Crystal	Space group	System	Theory	Remark	Surface energy [J m-2]
Al5PtRh4	P4/mmm, No. 123	(110) surface, film thickness 8.3 Å	HISS	doubtful: it includes the strain energy of another functional's geometry	1.97
ScHfP2	R-3m	(10-10) surface, 4.2 Å film	MS0	doubtful: it includes the strain energy of another functional's geometry	1.39
SnPd8	I4/mmm, No. 139	(110) surface, film thickness 11.7 Å	PBEsol	-	1.86
Ti3Ta	Imm2	(100) surface, 8.4 Å film	rev-vdW-DF2	doubtful: it includes the strain energy of another functional's geometry	2.23
SnRa2	Fm-3m, No. 225	(111) surface, film thickness 14.7 Å	r²SCAN+SOC	-	0.30
Ga2Zn3Ag3	C2/m, No. 12	(010) surface, film thickness 5.1 Å	LDA	doubtful: it includes the strain energy of another functional's geometry	1.32
GaNiV	P63/mmc, No. 194	(11-20) surface, film thickness 8.2 Å	PBEsol	-	1.98
Sc2NO	C2/c, No. 15	(110) surface, film thickness 9.5 Å	SevenNet-l3i5 (machine-learned potential)	-	1.17
VK2Br6	Fm-3m, No. 225	(111) surface, film thickness 17.6 Å	BEEF-vdW	doubtful: it includes the strain energy of another functional's geometry	0.11
CdZn3S2Te2	P3m1	(11-20) surface, 8.3 Å film	PET-MAD-S 1.6 (machine-learned potential)	-	0.29
TaPtNiCu	I-4m2	(100) surface, 5.7 Å film	r2SCAN	-	2.55
Nb5Mo3	P4/mmm	(110) surface, 6.8 Å film	PBEsol	-	2.77
Ba6PtS5	C2/m	(010) surface, 20.1 Å film	r²SCAN+rVV10	-	0.85
AlZr6As2	P-62m, No. 189	(10-10) surface, film thickness 12.7 Å	PBEsol	-	1.84
IrTi3	Fm-3m, No. 225	(110) surface, film thickness 6.6 Å	r2SCAN	-	2.13
YScPd	Pnma	(001) surface, 12.5 Å film	MACE-MPA-0 (machine-learned potential)	-	0.98